First-principles data

crystal; space group; case; theory; remark; result; expt.
trigonal PtSeTe; P3m1; ultrathin sheet, 4 monolayers; r2SCAN+D3(BJ)-ATM; -; average DOS within approximately ±0.2 eV of the Fermi level 0.238 states/eV per atom; -
Sn2Pt2S7Se; Cm; sheet, 2 layers; LAK; doubtful; IP 6.73 eV; -
rhombohedral InBAs2; R3m; (11-20) face, 5.7 Å thick film; LDA; doubtful: it includes the strain energy of another functional's geometry; γ_surf 0.35 J m-2; -
cubic BaHg; Pm-3m; (110) face, 8.7 Å thick film; PBEsol; -; "nearest-neighbor distance averaged over all atoms 3.459 Å; film thickness (nucleus to nucleus) 5.844 Å; shortest interatomic distance 3.375 Å"; -
NbWSSe3; P3m1; P substituting for S, 1 in 4; PBE+D3(BJ); -; substitutional energy 1.62 eV; -
trigonal SnSi5; P3m1; substitutional As on the Si site (site 2 of 5), substituted fraction x = 1/20; r2SCAN+rVV10; -; calculated gap between the highest occupied and lowest unoccupied levels 0.000 eV; -
monoclinic HfZr2Ti2N5; Cm; neutral Ti vacancy (site 1 of 2), vs. pure elements, 30 atoms/cell; PBEsol; -; formation enthalpy 2.97 eV; -
ferroelectric LiTaO3; R3c; (11-20) surface, 5.2 Å film; PBE0@PBE; -; electron affinity 1.59 eV; -
pyrite-type SiP2; Pa-3; (001) surface, 11.4 Å film; PBEsol; -; electron work function 5.06 eV; -
tetragonal PtPdSi; I-4m2; neutral Pd-on-Pt antisite, vs. pure elements, 24 atoms/cell; WC; doubtful: it includes the strain energy of another functional's geometry; formation enthalpy 0.16 eV; -
orthorhombic VCoAg; Imm2; (100) face, 7.4 Å thick film; PW91; doubtful; electron work function 4.14 eV; -
WMoS2Se2; P3m1; neutral Se-on-W antisite, 24-atom cell, from the pure elements; PET-MAD-S 1.6+D3(BJ) (machine-learned potential); -; formation enthalpy 5.46 eV; -
ScZrCu2; P4/mmm; (110) surface, 4.5 Å film; PBEsol; -; electron work function 3.60 eV; -
ZrPtSi; Pnma; (010) surface, 7.8 Å film; revPBE; doubtful: it includes the strain energy of another functional's geometry; γ_surf 2.11 J m-2; -
NbSeSBr2; P-1; -; LDA; doubtful: it includes the strain energy of another functional's geometry; formation energy from the elements -1.13 eV atom⁻¹; -
orthorhombic MgW; Cmmm; substitutional Cd on the Mg site, -1% biaxial strain in the (010) plane, 1/18 doping; PBEsol; -; "a 3.321 Å; lattice parameter b 4.259 Å; c-axis lattice parameter 4.651 Å; mean dopant–neighbour distance over the 14 closest atoms 2.971 Å; volumetric strain based on volume per atom 0.077 %"; -
trigonal LaY; P3m1; (11-20) face, 5.5 Å thick film; vdW-DF2; -; electron work function 2.21 eV; -
Al2B3N2P3; Cm; -; MACE-MPA-0 (machine-learned potential); -; volume 12.3 Å3/atom; -
orthorhombic NbRu3Al2; Cmmm; (010) face, 6.4 Å thick film; PBEsol; -; "nearest-neighbor distance averaged over all atoms 2.607 Å; film thickness (nucleus to nucleus) 4.275 Å; shortest interatomic distance 2.581 Å"; -
tetragonal TiO2; P42/nmc; -; GW (G0W0 from PBE); -; calculated bandgap energy 3.93 eV; TiO2 (phase not stated): band gap = 3.2 eV
corundum-type In2O3; R-3c; (0001) face, 4.9 Å thick film; revPBE; -; electron affinity 4.35 eV; In2O3 (Ia-3): electron affinity = 4.45 eV
rhombohedral BiSbSTe2; R3m; -; r2SCAN+D3(BJ); doubtful: the gap is so narrow that the bands may be inverted; electron effective mass 0.12 m0; -
tetragonal TiAu2; I4/mmm; (001) face, 4.2 Å thick film; AM05; -; "average DOS within approximately ±0.2 eV of the Fermi level 1.235 states/eV per atom; DOS spin polarization near EF 31.38 %; largest single-site spin moment (m_max) 0.777 μ_B"; -
ordered Sb2S0.5Se2.5; -; neutral Se vacancy (site 1 of 3) in a sheet, 20-atom supercell; PBEsol; doubtful; "total spin magnetic moment of the cell 0.195 μ_B; largest single-site spin moment (m_max) 0.034 μ_B"; -